Simulation summary

Crystal; Space group; Method; Onset of direct absorption at 1 per μm [eV]; Calculated onset above band gap [eV]; Onset of direct absorption at 10 per μm [eV]; Direct absorption at 589 nm [per μm]; Efficiency of an ideal solar cell 0.5 μm thick by direct absorption [%]
C4H6O6; P21; r2SCAN+rVV10 shifted to the HSE06 gap; 6.12; 0.02; 6.35; 0.00; 0.0